formula, theory, remark, result
"one Rh atom on free-standing monolayer h-BN with a single B vacancy, at 2% biaxial tension", RPBE on r²SCAN+rVV10 geometries, not checked against measurements; leaving the opening costs more, cross-layer diffusion barrier starting at the landing site 2.26 eV
one Li atom on free-standing monolayer GaS with one S vacancy in the upper face, RPBE on r²SCAN+rVV10 geometries, not checked against measurements, "permeation barrier through the sheet from the upper side, relative to the adsorption site where the atom lands 1.38 eV; out-of-plane diffusion barrier across the sheet from the bottom side, from the landing site 1.58 eV"
single Ni atom on free-standing graphene with an O-doped divacancy (4 rim C atoms replaced by O), r²SCAN+rVV10, "not checked against measurements; the atom falls into the opening, which then holds it; a hop in from further out wasn't calculated; leaving the opening costs more", cross-layer diffusion barrier starting at the landing site 0.00 eV
one Pt atom on free-standing pristine monolayer 1T-PtSe2, RPBE on r²SCAN+rVV10 geometries, not checked against measurements, cross-layer diffusion barrier starting at the landing site 1.54 eV
one Ca atom on free-standing monolayer 1H-MoS2 with one Mo vacancy, HSE06+rVV10 on r²SCAN+rVV10 geometries, not checked against measurements; a trap on the path costs more to leave; assumes that the spin changes freely; leaving the opening costs more, cross-layer diffusion barrier starting at the landing site 0.29 eV
K single atom on a free-standing 1H-MoTe2 monolayer with a single O-for-Te substitution in the top Te layer, HSE06+rVV10 on r²SCAN+rVV10 geometries, not checked against measurements, "permeation barrier through the sheet from the upper side, relative to the adsorption site where the atom lands 5.01 eV; out-of-plane diffusion barrier across the sheet from the bottom side, from the landing site 4.37 eV"
Sc on pristine free-standing 1L h-BN (single atom), rev-vdW-DF2 on r²SCAN+rVV10 geometries, not checked against measurements; assumes that the spin changes freely, cross-layer diffusion barrier starting at the landing site 4.96 eV
lone vanadium atom on a free-standing one-layer 1H-MoS2 membrane with a top-side S vacancy dimer, RPBE on r²SCAN+rVV10 geometries, "not checked against measurements; from below, a trap on the path costs more to leave", "permeation barrier through the sheet from the upper side, relative to the adsorption site where the atom lands 2.61 eV; out-of-plane diffusion barrier across the sheet from the bottom side, from the landing site 0.98 eV"
one Ni atom on free-standing monolayer 1H-WSe2 with one Se vacancy in the upper face, rev-vdW-DF2 on r²SCAN+rVV10 geometries, not checked against measurements; the path crosses beside the opening, "permeation barrier through the sheet from the upper side, relative to the adsorption site where the atom lands 2.94 eV; out-of-plane diffusion barrier across the sheet from the bottom side, from the landing site 1.19 eV"
single Hf atom on unsupported 1H-phase WSe2 monolayer with one W atom removed, r²SCAN+rVV10, "not checked against measurements; the atom falls into the opening, which then holds it; a hop in from further out wasn't calculated; leaving the opening costs more", "permeation barrier through the sheet from the upper side, relative to the adsorption site where the atom lands 0.00 eV; out-of-plane diffusion barrier across the sheet from the bottom side, from the landing site 0.00 eV"
"one Hf atom on a perfect, vacancy-free 1T-PtS2 ML sheet (freestanding)", HSE06+rVV10 on r²SCAN+rVV10 geometries, not checked against measurements; a trap on the path costs more to leave, cross-layer diffusion barrier starting at the landing site 0.54 eV
"1T-SnS2 monolayer, free-standing, with adjacent upper-face and lower-face S vacancies at minimum separation and one K atom", r²SCAN+rVV10, "not checked against measurements; the highest hop lies on one face, not in the crossing", cross-layer diffusion barrier starting at the landing site 1.48 eV
"one lithium atom on an unsupported, defect-free monolayer of 1H-MoSe2", HSE06+rVV10 on r²SCAN+rVV10 geometries, not checked against measurements, cross-layer diffusion barrier starting at the landing site 2.45 eV
"one antimony atom on an unsupported, defect-free monolayer of 1H-WSe2", HSE06+rVV10 on r²SCAN+rVV10 geometries, not checked against measurements; assumes that the spin changes freely, cross-layer diffusion barrier starting at the landing site 5.16 eV
one Ir atom adsorbed on 4% biaxially tensile-strained free-standing pristine graphene, RPBE on r²SCAN+rVV10 geometries, not checked against measurements, cross-layer diffusion barrier starting at the landing site 5.53 eV
"single Pt adatom on suspended graphene with one C vacancy, biaxially stretched by 6%", r²SCAN+rVV10, not checked against measurements; leaving the opening costs more, cross-layer diffusion barrier starting at the landing site 0.94 eV
one Zr atom on free-standing graphene with a divacancy whose 4 rim atoms are replaced by N and O in turn, RPBE on r²SCAN+rVV10 geometries, not checked against measurements; a trap on the path costs more to leave; assumes that the spin changes freely; leaving the opening costs more, cross-layer diffusion barrier starting at the landing site 2.90 eV
"one Cr atom on a perfect, vacancy-free 1T-HfSe2 ML sheet (freestanding)", r²SCAN+rVV10, not checked against measurements; may not be converged, cross-layer diffusion barrier starting at the landing site 2.76 eV
"single Sb atom on defective monolayer h-BN (free-standing, 4-atom vacancy: one B and its three first neighbours)", HSE06+rVV10 on r²SCAN+rVV10 geometries, not checked against measurements, cross-layer diffusion barrier starting at the landing site 2.59 eV
"1T-HfSe2 monolayer, free-standing, with adjacent upper-face and lower-face Se vacancies at minimum separation and one Ta atom", rev-vdW-DF2 on r²SCAN+rVV10 geometries, not checked against measurements; the empty opening is metastable, cross-layer diffusion barrier starting at the landing site 1.22 eV
one Re atom on free-standing graphene with a trivacancy, RPBE on r²SCAN+rVV10 geometries, not checked against measurements; leaving the opening costs more, cross-layer diffusion barrier starting at the landing site 0.38 eV
one Li atom on free-standing pristine monolayer 1T-ZrS2, rev-vdW-DF2 on r²SCAN+rVV10 geometries, not checked against measurements; may not be converged, cross-layer diffusion barrier starting at the landing site 3.38 eV
single Pd atom on suspended 1H-MoS2 monolayer with a 21.8° 5-7 tilt grain boundary having S-S bonds, rev-vdW-DF2 on r²SCAN+rVV10 geometries, not checked against measurements; a trap on the path costs more to leave; assumes that the spin changes freely; leaving the opening costs more, cross-layer diffusion barrier starting at the landing site 0.64 eV
"one magnesium atom on an unsupported, defect-free monolayer of 1H-MoTe2", rev-vdW-DF2 on r²SCAN+rVV10 geometries, not checked against measurements, cross-layer diffusion barrier starting at the landing site 2.42 eV